DFT results

## orthorhombic PdSc3O (Cmcm)
DFT-r2SCAN results
3d orbital population per Sc atom (occupied states): 1.7
occupied Sc 3d band center relative to the Fermi level: -1.92 eV
4d orbital population per Pd atom (occupied states): 9.2
occupied Pd 4d band center relative to the Fermi level: -3.72 eV
2p orbital population per O atom (occupied states): 5.0
occupied O 2p band center relative to the Fermi level: -6.38 eV

## rhombohedral V4GeC2 (R-3m)
DFT-r2SCAN results
average volume of vanadium atoms by Bader partitioning: 10.1 Å³
average volume of germanium atoms by Bader partitioning: 18.4 Å³
average volume of carbon atoms by Bader partitioning: 10.6 Å³

## Pd6As (P4/mmm)
DFT-r2SCAN results
average Bader charge of Pd: -0.05 e
average Bader charge of As: 0.30 e

## trigonal V5S8 (P312)
r2SCAN+rVV10 results
bulk elastic modulus: 68 GPa

## NaScCl4 (C2/c)
r2SCAN+rVV10 results
E(VB) − E(VB−1): 0.00 eV

## tetragonal SnPd2BaSb (P4/nmm), 121Sb Mössbauer spectroscopy
DFT-r2SCAN results
isomeric shift of Sb referred to InSb: -0.57 mm/s
Sb quadrupole coupling constant: 10.66 mm/s
zz component of the Sb electric-field-gradient tensor in its principal axis system: -24.3 ×10²¹ V/m²
ηQ(Sb): 0.00

## orthorhombic Au2MgSr (Pnma)
DFT-r2SCAN results
spectral extent of optical hyperbolicity: 0.00 eV
average interband ε₂ between 800 and 2500 nm: 42

## Cs2UBr5Cl (I4mm)
r2SCAN+U results
magnetization M: 0.22 μ_B/atom